Calculated properties

Task: estimate the r²SCAN with HSE06 band edges result for aluminum-site iron (Fe_{Al}) in Ca3AlN3 [#14].
Answer: transition level above valence band (0/-1) 2.54 eV, transition level below conduction band (0/-1) 1.10 eV, transition level above valence band (-1/-2) 3.61 eV and transition level below conduction band (-1/-2) 0.03 eV

Q: What does r²SCAN with HSE06 band edges give for magnesium-site lithium (Li_{Mg}) in orthorhombic cordierite Mg2Al4Si5O18 (remark: further charges may be stable)?
A: The transition level above valence band (0/-1) is 1.86 eV and the transition level below conduction band (0/-1) is 4.86 eV.